{"compound": "BeGaI3", "space_group": "Ama2", "method": "r2SCAN+rVV10", "ionisation energy of the monolayer [eV]": 5.98, "electron affinity of an isolated layer [eV]": 2.76, "geometric thickness of one layer (without vdW radii) [Å]": 9.27, "layer-to-layer distance in the crystal [Å]": 12.70, "shortest interlayer contact [Å]": 4.04}
{"compound": "CaSc2TiO6", "space_group": "R3", "system": "Zr substituting for Sc, Wyckoff site 3a, (x, y, z) = (0, 0, 0.22), atomic chemical potentials minimizing the defect formation energy", "method": "r2SCAN with HSE06 band edges", "remark": "further charges may be stable", "defect formation energy at mid-gap [eV]": -1.59}